Computed values

ordered In0.2Ga0.8P (R3m) / DFT-r2SCAN (remark: doubtful: two programs disagree under PBEsol) / formation energy -0.47 eV per atom
CdIn2SiAsP3 (Cm) / DFT-PBEsol / formation energy -0.19 eV per atom
ScTaN2O (Fmm2) / DFT-r2SCAN / formation energy -1.98 eV per atom
PdNb2S6 (C2/m) / optB86b-vdW (remark: doubtful: it includes the strain energy of another functional's geometry) / formation energy -1.00 eV per atom
ordered ZrS1.5Se0.5 (Pm) / rVV10 / formation energy -1.61 eV per atom
MgLaZnIn2 (I-4m2) / PET-MAD-S 1.6 (machine-learned potential) / formation energy -0.43 eV per atom
Na2AlGaSe4 (I-42m) / WC / formation energy -0.93 eV per atom
Cr3Co6In2Ga (Immm) / SevenNet-0 (machine-learned potential) / formation energy 0.05 eV per atom
Sc2SSeTe (P21/m) / HSE06+D3(BJ) (remark: doubtful: it includes the strain energy of another functional's geometry) / formation energy -1.83 eV per atom
BeZn7S5Se3 (P3m1) / AM05 (remark: doubtful: it includes the strain energy of another functional's geometry) / formation energy -0.72 eV per atom
BaCaLi2P2 (P-3m1) / DFT (LDA) (remark: doubtful: it includes the strain energy of another functional's geometry) / formation energy -1.04 eV per atom
TaWSiC3 (P3m1) / PET-OMat-S (machine-learned potential) / formation energy 0.21 eV per atom
MgGa3O (Pm-3m) / TM / formation energy -0.21 eV per atom
Rb2Sr2AsSb (P4mm) / DFT-HSE06 / formation energy -0.87 eV per atom
LiIrBi2O6 (R3) / vdW-DF-C09 / formation energy -1.48 eV per atom
Ta3Nb3As3SbP2 (C2) / optPBE-vdW / formation energy -0.54 eV per atom
TaNb2W3 (P4/mmm) / optB88-vdW / formation energy -0.07 eV per atom
KNaZn2As2 (P-3m1) / PET-OMAD-S+D3(BJ) (machine-learned potential) / formation energy -0.39 eV per atom
HfCu2 (I4/mmm) / rSCAN (remark: doubtful: it includes the strain energy of another functional's geometry) / formation energy -0.12 eV per atom
TiTa3Nb2C6 (P3m1) / DFT-HSE06 (remark: doubtful: it includes the strain energy of another functional's geometry) / formation energy -0.79 eV per atom
Cr7Ir (I4/mmm) / SevenNet-0 (machine-learned potential) / formation energy -0.09 eV per atom
InAlAsSb (R3m) / rev-vdW-DF2 (remark: doubtful: it includes the strain energy of another functional's geometry) / formation energy -0.16 eV per atom
V6RhGa (Pm-3) / PET-OMat-S (machine-learned potential) / formation energy -0.26 eV per atom
Pd2AuIn4 (C2/m) / DFT-HSE06 / formation energy -0.46 eV per atom